GaLa₂KO₅ in I4/mcm; r2SCAN shifted to the HSE06 gap; absorption threshold for vertical transitions at α = 1 μm⁻¹ 5.72 eV; calculated onset–gap separation (E_onset − E_gap) 0.53 eV; absorption threshold for vertical transitions at α = 10 μm⁻¹ 6.04 eV; α at 589 nm (direct transitions only) 0.00 per μm; η_max of an ideal 0.5 μm thick solar cell (direct transitions only) 0.0 %
CsAlPH in P63mc; r2SCAN shifted to the HSE06 gap; absorption threshold for vertical transitions at α = 1 μm⁻¹ 3.01 eV; calculated onset–gap separation (E_onset − E_gap) 0.45 eV; absorption threshold for vertical transitions at α = 10 μm⁻¹ 3.74 eV; α at 589 nm (direct transitions only) 0.00 per μm; η_max of an ideal 0.5 μm thick solar cell (direct transitions only) 3.8 %
SnNiAg₂F₈ in P2/m; r2SCAN+U shifted to the HSE06 gap; absorption threshold for vertical transitions at α = 1 μm⁻¹ 3.80 eV; calculated onset–gap separation (E_onset − E_gap) 0.64 eV; absorption threshold for vertical transitions at α = 10 μm⁻¹ 5.12 eV; α at 589 nm (direct transitions only) 0.00 per μm; η_max of an ideal 0.5 μm thick solar cell (direct transitions only) 0.7 %
SnZnCd₂F₈ in Cmmm; r2SCAN shifted to the HSE06 gap; absorption threshold for vertical transitions at α = 1 μm⁻¹ 4.07 eV; calculated onset–gap separation (E_onset − E_gap) 0.22 eV; absorption threshold for vertical transitions at α = 10 μm⁻¹ 4.17 eV; α at 589 nm (direct transitions only) 0.00 per μm; η_max of an ideal 0.5 μm thick solar cell (direct transitions only) 0.0 %
C₁₃H₉CoN₅O₅ in C2/c; r2SCAN+rVV10 shifted to the HSE06 gap; absorption threshold for vertical transitions at α = 1 μm⁻¹ 3.99 eV; calculated onset–gap separation (E_onset − E_gap) 0.14 eV; absorption threshold for vertical transitions at α = 10 μm⁻¹ 5.63 eV; α at 589 nm (direct transitions only) 0.00 per μm; η_max of an ideal 0.5 μm thick solar cell (direct transitions only) 0.0 %
γ-MoCuO₄; r2SCAN shifted to the HSE06 gap; absorption threshold for vertical transitions at α = 1 μm⁻¹ 3.43 eV; calculated onset–gap separation (E_onset − E_gap) 0.03 eV; absorption threshold for vertical transitions at α = 10 μm⁻¹ 3.84 eV; α at 589 nm (direct transitions only) 0.00 per μm; η_max of an ideal 0.5 μm thick solar cell (direct transitions only) 1.5 %
C7H8N2O in P21; r2SCAN+rVV10 shifted to the HSE06 gap; absorption threshold for vertical transitions at α = 1 μm⁻¹ 4.83 eV; calculated onset–gap separation (E_onset − E_gap) 0.21 eV; absorption threshold for vertical transitions at α = 10 μm⁻¹ 4.87 eV; α at 589 nm (direct transitions only) 0.00 per μm; η_max of an ideal 0.5 μm thick solar cell (direct transitions only) 0.0 %
ZnTlNaCl₄ in P2₁/m; r2SCAN shifted to the HSE06 gap + SOC; absorption threshold for vertical transitions at α = 1 μm⁻¹ 5.13 eV; calculated onset–gap separation (E_onset − E_gap) 0.24 eV; absorption threshold for vertical transitions at α = 10 μm⁻¹ 5.22 eV; α at 589 nm (direct transitions only) 0.00 per μm; η_max of an ideal 0.5 μm thick solar cell (direct transitions only) 0.0 %
Bi₂BaB₄O₁₀ in P2₁/c; r2SCAN shifted to the HSE06 gap; absorption threshold for vertical transitions at α = 1 μm⁻¹ 4.83 eV; calculated onset–gap separation (E_onset − E_gap) 0.13 eV; absorption threshold for vertical transitions at α = 10 μm⁻¹ 5.19 eV; α at 589 nm (direct transitions only) 0.00 per μm; η_max of an ideal 0.5 μm thick solar cell (direct transitions only) 0.0 %
Fr₃LuP₂O₈ in P-3m1; r2SCAN shifted to the HSE06 gap; absorption threshold for vertical transitions at α = 1 μm⁻¹ 7.15 eV; calculated onset–gap separation (E_onset − E_gap) 1.07 eV; absorption threshold for vertical transitions at α = 10 μm⁻¹ 7.37 eV; α at 589 nm (direct transitions only) 0.00 per μm; η_max of an ideal 0.5 μm thick solar cell (direct transitions only) 0.0 %
C₆H₁₄O₆ in P2₁; r2SCAN+rVV10 shifted to the HSE06 gap; absorption threshold for vertical transitions at α = 1 μm⁻¹ 7.31 eV; calculated onset–gap separation (E_onset − E_gap) 0.19 eV; absorption threshold for vertical transitions at α = 10 μm⁻¹ 8.60 eV; α at 589 nm (direct transitions only) 0.00 per μm; η_max of an ideal 0.5 μm thick solar cell (direct transitions only) 0.0 %
Tl₄NaCl₅ in C2/m; r2SCAN+rVV10 shifted to the HSE06 gap; absorption threshold for vertical transitions at α = 1 μm⁻¹ 3.47 eV; calculated onset–gap separation (E_onset − E_gap) 0.18 eV; absorption threshold for vertical transitions at α = 10 μm⁻¹ 4.03 eV; α at 589 nm (direct transitions only) 0.00 per μm; η_max of an ideal 0.5 μm thick solar cell (direct transitions only) 1.3 %